| crystal | space group | system | method | remark | result |
|---|---|---|---|---|---|
| PtYMgGe2 | I-4m2 | - | LDA+U | - | density of states within about 0.2 eV of the Fermi level 0.192 states/eV per atom |
| MnCo2Al | Fm-3m | - | r2SCAN | - | density of states within about 0.2 eV of the Fermi level 0.568 states/eV per atom; mean Fermi velocity 1.893 10⁵ m/s; spin polarisation near the Fermi level 30.95 %; largest spin moment on one atom 2.918 μB |
| AlHf2 | P6_3/mmc | - | HSE06 | - | density of states within about 0.2 eV of the Fermi level 0.617 states/eV per atom; shear modulus (Hill average) 67.59 GPa; Young's modulus (Hill average) 170.2 GPa; elastic constant C11 208.9 GPa; elastic constant C12 106.3 GPa; elastic constant C13 51.10 GPa |
| CuSnAsSe | R3m | on the lattice of CuGeAsSe | r2SCAN | - | density of states within about 0.2 eV of the Fermi level 0.047 states/eV per atom |
| WPt2Cu | Pmmm | - | r2SCAN | - | density of states within about 0.2 eV of the Fermi level 0.625 states/eV per atom; mean Fermi velocity 5.119 10⁵ m/s; Drude plasma energy (mean over directions) 6.177 eV; resistivity times mean free path, ρλ (mean over directions) 8.098 10⁻¹⁶ Ω m² |
| Zn2NbMg | Fm-3m | - | HSE12 | - | density of states within about 0.2 eV of the Fermi level 0.614 states/eV per atom; mean Fermi velocity 4.498 10⁵ m/s; elastic constant C11 79.73 GPa; elastic constant C12 113.8 GPa; elastic constant C44 54.12 GPa |
| Al7CuBa2 | P-4m2 | - | LDA | doubtful | density of states within about 0.2 eV of the Fermi level 0.365 states/eV per atom |
| MoNbRuCu | P2/m | - | BEEF-vdW | - | density of states within about 0.2 eV of the Fermi level 0.768 states/eV per atom; mean Fermi velocity 4.299 10⁵ m/s |
| Al2GaCu2 | P-3m1 | - | TM | - | density of states within about 0.2 eV of the Fermi level 0.286 states/eV per atom |
| Ti2SiPTe2 | P-4m2 | - | rVV10 | - | density of states within about 0.2 eV of the Fermi level 0.352 states/eV per atom; shear modulus (Hill average) 31.54 GPa; Young's modulus (Hill average) 78.62 GPa; elastic constant C11 161.2 GPa; elastic constant C12 37.14 GPa; elastic constant C13 20.73 GPa |
| CrWB2 | Amm2 | - | r2SCAN | - | density of states within about 0.2 eV of the Fermi level 0.502 states/eV per atom; mean Fermi velocity 4.576 10⁵ m/s |
| Nb2PbC | P63/mmc | on the lattice of Nb2GaC | r2SCAN+rVV10 | - | density of states within about 0.2 eV of the Fermi level 0.386 states/eV per atom |